Computed values

Task: estimate the DFT (PBEsol) result for YAlTaNbO8 in P2 (+1% uniaxial strain along [010]).
Answer: volume per atom 11.4 Å3/atom